DFT results

According to HSE06, a Nb_Ta center in Ir₆Ta₂B (Fm3̄m, No. 225) (1 out of 8) has an average DOS within approximately ±0.4 eV of the Fermi level of 0.376 states/eV per atom. At the AM05 level, a neutral Va_Te center (next to 3 Pd and 1 Ta) in a sheet of NiPdTaTe₃ (calculated in a cell of 36 atoms) shows an average DOS within approximately ±0.4 eV of the Fermi level of 0.426 states/eV per atom. According to r²SCAN, AuLuSi (P6̄m2, No. 187) (remark: doubtful) has an average DOS within approximately ±0.4 eV of the Fermi level of 0.242 states/eV per atom. According to HISS, Pd₃Ir (I4/mmm, No. 139) has an average DOS within approximately ±0.4 eV of the Fermi level of 0.775 states/eV per atom. According to HSE06, an In_Si center (next to 1 Si, 5 Ti and 3 Zr) in Ti₃Zr₂Si₄ (P2₁/c, No. 14) (1 out of 16) has an average DOS within approximately ±0.4 eV of the Fermi level of 0.474 states/eV per atom. According to OFR2, Ti₃MgC (Pm3̄m, No. 221) has an average DOS within approximately ±0.4 eV of the Fermi level of 0.622 states/eV per atom. According to LDA, Y4SnSbSeS (P2/m) has an average DOS within approximately ±0.4 eV of the Fermi level of 0.338 states/eV per atom and a mixing enthalpy with respect to P2/m Y₄SnSbSe₂ and P2/m Y₄SnSbS₂ of 4.065 meV atom⁻¹. According to optB88-vdW, a Sn_In center in In₂PdRh (P4/mmm, No. 123) (1 out of 16) has an average DOS within approximately ±0.4 eV of the Fermi level of 0.487 states/eV per atom.